Compound  Symmetry  System  Theory  Result
K2CaIBr3  Cm  +2% uniaxial strain along [010]  PBEsol  lowest optical phonon at the zone centre (negative if imaginary) 41.13 cm⁻¹; mean electronic relative permittivity 3.148; long-wavelength refractive index (mean over directions) 1.774
In₂CuPSe₂  I4̄m2  -  PBEsol  lowest optical phonon at the zone centre (negative if imaginary) 48.36 cm⁻¹
InIr₃  Pm3̄m  -  HSE06  lowest optical phonon at the zone centre (negative if imaginary) 101.3 cm⁻¹
PbRhHfLi  F4̄3m  -  PET-MAD-S 1.6 (machine-learned potential)  lowest optical phonon at the zone centre (negative if imaginary) 125.1 cm⁻¹